r²SCAN gives Fe2As3 (R-3c) a velocity of the slowest spin waves of 42 km s⁻¹. r²SCAN predicts that monoclinic Pt2Ag5Au5 (C2/m) has a principal EFG component Vzz at the Pt site of -2.92 ×10²¹ V/m² and a ηQ(Pt) of 0.21. r²SCAN gives hexagonal PdCu6Au (P-6m2) a principal EFG component Vzz at the Au site of 4.37 ×10²¹ V/m² and a ηQ(Au) of 0.00. r2SCAN + SOC gives tetragonal MnNi5Zn2 (I4/mmm) an anisotropy constant K of 0.0008 MJ/m³ and a magnetic anisotropy energy (MAE) of 0.0002 meV per magnetic atom. r²SCAN gives tetragonal Mg5Pt4Au (P4/mmm) a principal EFG component Vzz at the Au site of 10.1 ×10²¹ V/m², a ηQ(Au) of 0.00, an abs(CQ) for Au of 133 MHz and a highest-frequency Au NQR line of 66.5 MHz. r2SCAN with HSE06 band edges predicts that Ti on Al's site in SrAl2O4 (P21) (site 2a at 0.27 0.65 0.2, in the growth that favours it most) has a defect formation energy at mid-gap of -0.61 eV. r2SCAN + SOC predicts that tetragonal VMn2Ru3 (P4/mmm) has a manganese orbital moment m_orb for S ∥ c of 0.024 μB and a m_orb(Mn) for M ∥ a of 0.024 μB. r2SCAN with HSE06 band edges gives niobium substituting for titanium in orthorhombic K2TiO3 (potassium metatitanate) (Cmcm) (in the growth environment that most promotes this defect) (remark: further charges may be stable) a ΔEf(q = +1) with the Fermi energy at the VBM of -3.51 eV and a ΔEf(q = 0) with the Fermi energy at the VBM of 0.65 eV. r²SCAN gives orthorhombic Hf6PtZn5 (Immm) a principal EFG component Vzz at the Pt site of 2.15 ×10²¹ V/m² and a ηQ(Pt) of 0.15. r²SCAN gives the 197Au Mössbauer spectrum of AgNi2AuO4 (P-6m2) a quadrupolar splitting for Au of -2.73 mm/s, a principal EFG component Vzz at the Au site of -25.8 ×10²¹ V/m² and a ηQ(Au) of 0.00. r²SCAN gives the 197Au Mössbauer spectrum of PbAu2F8 (I422) a quadrupolar splitting for Au of -2.33 mm/s, a principal EFG component Vzz at the Au site of -22.0 ×10²¹ V/m² and a ηQ(Au) of 0.04. r²SCAN gives orthorhombic Rh5Pt6Cu (Immm) a principal EFG component Vzz at the Cu site of 0.33 ×10²¹ V/m². r2SCAN with HSE06 band edges gives niobium substituting for zirconium in tetragonal ZrGeO4 (zirconium orthogermanate) (I41/a) (in the growth environment that most promotes this defect) a defect formation energy at mid-gap of 0.06 eV. r2SCAN+rVV10 with HSE06 band edges predicts that P42/mnm TiO2(100) on R3c BiAlO3(11-20) has a CBO (film relative to the substrate) of -0.30 eV. r2SCAN + SOC gives orthorhombic YTi (Pbcm) an anisotropy constant K of 0.031 MJ/m³ and a magnetic anisotropy energy (MAE) of 0.0099 meV per magnetic atom. r2SCAN + SOC predicts that tetragonal Co2B (dicobalt boride) (I4/mcm) has a magnetic anisotropy energy (MAE) of -0.18 meV per magnetic atom. HSE predicts that orthorhombic CaVSb2O8 (Cmmm) has a computed band gap of 2.18 eV. r2SCAN + SOC predicts that Ti2MnPd9 (P4/mmm) has an anisotropy constant K of -0.087 MJ/m³ and a magnetic anisotropy energy (MAE) of -0.097 meV per magnetic atom. HSE06 + SOC gives Si0.53125Ge0.34375Sn0.125/Ge on Ge(001) a CBO (second layer relative to the first layer) of 0.125 eV and a computed bandgap of the first layer of 0.850 eV. r2SCAN + SOC gives CoNi2B (Cmcm) an anisotropy constant K of 0.040 MJ/m³ and a magnetic anisotropy energy (MAE) of 0.0092 meV per magnetic atom. r2SCAN with HSE06 band edges predicts that chlorine substituting for oxygen in bixbyite indium sesquioxide (Ia-3) (in the growth environment that most promotes this defect) (remark: further charges may be stable) has a defect formation energy at mid-gap of 0.18 eV. r2SCAN + SOC gives holes in rhombohedral ZnIn4P4S (R3m) (remark: The undoped crystal's own electrons and holes change the coefficient by 10 μV/K or more up to 10¹⁸ per cm³ at 900 K, and the second set's often at heavier doping and lower temperature too. Those values hang on the gap, and on giving electrons and holes the same relaxation time. r2SCAN usually makes a gap too narrow. HSE06 gives these bands a gap of 1.36 eV) a largest ratio of power factor to scattering time at 900 K with a thermopower of at least 100 μV/K in magnitude of 21 ×10¹⁰ W/(m K² s). r²SCAN gives monoclinic Zr2Au (C2/m) a principal EFG component Vzz at the Au site of -20.4 ×10²¹ V/m², a ηQ(Au) of 0.68, an abs(CQ) for Au of 270 MHz and a highest-frequency Au NQR line of 145 MHz. r²SCAN gives tetragonal YFeRhGe2 (I-4m2) an asymptotic Curie temperature of -285 K. HSE06 + SOC predicts that electrons in Rb3CuO2 (P21/c) has a S (600 K, doping 1e+21 cm⁻³) of -40 μV K⁻¹. r²SCAN predicts that LaIrPtGe2 (P4/nmm) has a principal EFG component Vzz at the Ir site of -2.13 ×10²¹ V/m² and a ηQ(Ir) of 0.00. r²SCAN gives BaB12H12 (P31c) (at 300 K) a phonon frequency at 50% of cumulative κ_lat (grain size 100 nm) of 43 cm-1 and a phonon frequency at 90% of cumulative κ_lat (grain size 100 nm) of 76 cm-1. r2SCAN with HSE06 band edges predicts that Ta on Al's site in AlTaO4 (C2/m) (in the growth that favours it most) has a defect formation energy at mid-gap of -1.65 eV. r2SCAN+rVV10 with HSE06 band edges gives BiOBr on BiTeCl a CBO (top layer relative to the bottom layer) of 0.955 eV. r2SCAN with HSE06 band edges gives lanthanum substituting for barium in tetragonal Ba4Zr3O10 (I4/mmm) (Wyckoff 4e, fractional coordinates (0, 0, 0.3), defect formation energy minimized over allowed chemical potentials) (remark: further charges may be stable) a ΔEf(q = +1) with the Fermi energy at the VBM of -3.55 eV and a ΔEf(q = 0) with the Fermi energy at the VBM of 1.13 eV. r2SCAN+rVV10 gives Ba2AuP3 (P21/c) a principal EFG component Vzz at the Au site of 41.9 ×10²¹ V/m², a ηQ(Au) of 0.30, an abs(CQ) for Au of 554 MHz and a highest-frequency Au NQR line of 281 MHz. r²SCAN gives rhombohedral Cr2VMoO6 (R3) a T_Curie of 366 K and a TMF of 694 K.